First-principles data

Task: estimate the r²SCAN ΔSCF on HSE06 geometries result for a Si atom (bonded to 1 H at 1.48 Å and 3 Si at 2.32 to 2.33 Å; bonded to the added H; 2.1 Å into the Si from the interface) at a Si vacancy with added 2 H (charge -1; spin moment 1 μB; 3.4 Å into the Si from the interface) in a stack of SiO2 on Si(001) (model 3) (remark: atoms' shifts narrowly missed their lab check; one small model of the interface; the mean of any spin-split line; the frozen core made Si's shifts 12% too large in test molecules).
Answer: core-level Si 2p binding-energy shift (relative to the mean line inside the Si without the defect) -0.52 eV

Task: estimate the HSE06 ΔSCF result for a Si atom (bonded to 4 C at 1.86 to 1.89 Å; 2.5 Å from the defect's centre; 1.4 Å into the 4H-SiC from the interface at the C face (000-1) of 4H-SiC) at a C dangling bond (backed by three Si) with added NH2 (charge 0; 0.6 Å into the amorphous SiO2 from the interface at the C face (000-1) of 4H-SiC) in a stack of SiO₂ on the (0001) and (000-1) surfaces of 4H-SiC (remark: atoms' shifts narrowly missed their lab check; one small model of the interface; the frozen core made Si's shifts 12% too large in test molecules).
Answer: core-level Si 2p binding-energy shift (relative to the same atom without the defect) -0.08 eV

Task: estimate the r²SCAN ΔSCF on HSE06 geometries result for a Si atom (bonded to 1 O at 1.66 Å, 1 Ge at 2.32 Å and 2 Si at 2.32 to 2.61 Å; 1.4 Å from the defect's centre; 0.9 Å into the Si0.5Ge0.5 from the interface) at an O vacancy (charge 0; 0.4 Å into the Si0.5Ge0.5 from the interface) in a stack of SiO₂ on Si₀.₅Ge₀.₅(001) biaxially strained to the Si lattice constant (remark: atoms' shifts narrowly missed their lab check; one small model of the interface; the alloy is an ordered stand-in; the frozen core made Si's shifts 12% too large in test molecules).
Answer: core-level Si 2p binding-energy shift (relative to the mean line inside the Si0.5Ge0.5 without the defect) 0.88 eV

Q: What does HSE06 ΔSCF give for a Si atom (bonded to 1 F at 1.62 Å, 1 O at 1.62 Å and 2 Si at 2.32 to 2.35 Å; bonded to the added F; 1.1 Å into the Si from the interface) at a regular Si-Si bond with added F (charge 0; spin moment 1 μB; 0.9 Å into the Si from the interface) in a stack of Si₄O₅N₂ on (001) silicon (remark: atoms' shifts narrowly missed their lab check; one small model of the interface; the mean of any spin-split line; a bond of the stack has broken; the frozen core made Si's shifts 12% too large in test molecules)?
A: The core-level Si 2p binding-energy shift (relative to the same atom without the defect) is 0.87 eV.